clean ruthenium (10-10) surface, reaction HfCl4 → HfCl3* + Cl* at a full inhibitor layer of (dimethylamino)trimethylsilane (bound by SiMe3(NMe2) → SiC5H14N* + ½ H2; 2.2 per nm²), less one molecule per cell,, slab cell with a surface area of 0.92 nm² by r2SCAN+rVV10 (remark: r2SCAN+rVV10's magnetism here may be an artefact) => Bader charge of the reacting Ru atom at the transition state -0.14 e, Bader charge of the reacting Hf atom at the transition state 2.06 e, Bader charge of the reacting Cl atom at the transition state -0.54 e
clean copper (111) surface, reaction [C2H3O2]* + Ru(PhEt)(Et-chd) → [C2H3O2]Ru(PhEt)* + Et-chd (Ru(PhEt)(Et-chd) = (1-ethyl-1,4-cyclohexadiene)(ethylbenzene)ruthenium) at a full inhibitor layer of acetic acid (bound by AcOH → C2H3O2* + ½ H2; 6.7 per nm²), slab cell with a surface area of 1.48 nm² by r2SCAN+rVV10 (remark: not checked against measurements) => overall energy change of reaction from isolated reactants to isolated products 1.54 eV
TiN(100) (clean surface), reaction Mo(CO)6 → Mo(CO)5* + CO* at a full inhibitor layer of 1,3-dimethylimidazol-2-ylidene (bound by IMe → C5H7N2* + ½ H2; 3.4 per nm²), less one molecule per cell,, cell footprint 1.78 nm², gas pressure set to 10 Pa by transition-state theory on r2SCAN+rVV10 (remark: not checked against measurements; from a constrained structure, not a true saddle; the product can fall back, so it assumes a further step that takes 1 s; with estimated vibrations) => log10 of net reaction events per site per second at 150 °C, disregarding competing reactions -4.0, log10 of net reaction events per site per second at 250 °C, disregarding competing reactions -6.3, log10 of net reaction events per site per second at 350 °C, disregarding competing reactions -7.8
amorphous SiO2 with 4.1 OH per nm², reaction [C8H17O3P]H* + HfCl4 → [C8H17O3P]HfCl3* + HCl at a full inhibitor layer of octylphosphonic acid (bound by OctPO3H2 + OH* → PC8H18O3* + H2O; 4.1 per nm²), less one molecule per cell,, 1.45 nm² cell, gas at 10 Pa by transition-state theory on r2SCAN+rVV10 (remark: not checked against measurements; a higher saddle may lie on the way; from a constrained structure, not a true saddle; one patch of a glass that a learned potential made; the products lie above the transition state; the reference layer relaxed to a lower form; the slab has a lower form; with estimated vibrations) => Arrhenius activation energy of the surface reaction starting from the adsorbed state at 250 °C 0.27 eV, lg(A/s⁻¹) for the forward reaction of the adsorbed reactant, T = 250 °C 12.3, log10(k/s⁻¹) from the adsorbed state at 250 °C 9.8, log10 of the reaction probability at 250 °C -1.5
clean platinum (111) surface, tricarbonyl(trimethylenemethane)ruthenium adsorbed on a full inhibitor layer of butylphosphonic acid (bound by BuPO3H2 → PC4H10O3* + ½ H2; 4.8 per nm²), less one molecule per cell,, slab cell with a surface area of 1.67 nm² by optB88-vdW//r2SCAN+rVV10 (remark: not checked against measurements; the reference layer relaxed to a lower form) => molecular adsorption energy, E(surface + molecule) − E(surface) − E(molecule) -0.91 eV
amorphous HfO2 surface bearing 6.7 OH groups per nm², reaction [C8H17S]* + HfCp(NMe2)3 → NMe2* + [C8H17S]Hf(C5H5)(NMe2)2 (HfCp(NMe2)3 = (cyclopentadienyl)tris(dimethylamido)hafnium) at a full inhibitor layer of 1-octanethiol (bound by OctSH + OH* → C8H17S* + H2O; 4.2 per nm²), cell footprint 1.19 nm², gas pressure set to 10 Pa by transition-state theory on rev-vdW-DF2//r2SCAN+rVV10 (remark: not checked against measurements; from a constrained structure, not a true saddle; one patch of a glass that a learned potential made; with estimated vibrations) => Arrhenius activation energy of the surface reaction starting from the adsorbed state at 250 °C 4.55 eV, log10(k/s⁻¹) from the adsorbed state at 250 °C -35.7, log10 of the reaction probability at 250 °C -49.8
amorphous Si3N4 with 4.3 NH2 and 4.3 NH per nm², reaction [C9H21NO3Si]H* + Ru(EtCp)2 → [C9H21NO3Si]Ru(EtCp)* + EtCpH (Ru(EtCp)2 = bis(ethylcyclopentadienyl)ruthenium) at a full inhibitor layer of (3-aminopropyl)triethoxysilane (bound by APTES → SiC9H22NO3* + H*; 1.7 per nm²), less one molecule per cell,, 1.16 nm² cell, gas at 10 Pa by transition-state theory on optB88-vdW//r2SCAN+rVV10 (remark: not checked against measurements; its edge-sharing tetrahedra may be unusually reactive; one patch of a glass that a learned potential made; the slab has a lower form; with estimated vibrations) => log10 of net reaction events per site per second at 150 °C, disregarding competing reactions -24.2, log10 of net reaction events per site per second at 250 °C, disregarding competing reactions -17.7, log10 of net reaction events per site per second at 350 °C, disregarding competing reactions -14.9
clean tungsten (110) surface, Mo(C6H6)2 adsorbed on a full inhibitor layer of butanethiol (bound by BuSH → C4H9S* + ½ H2; 6.1 per nm²), less one molecule per cell,, slab cell with a surface area of 1.48 nm² by transition-state theory on rev-vdW-DF2//r2SCAN+rVV10 (remark: not checked against measurements; a structure isn't fully relaxed; the reference layer relaxed to a lower form; with estimated vibrations) => common logarithm of k_des in s⁻¹ for the molecularly adsorbed species leaving intact at 150 °C 12.9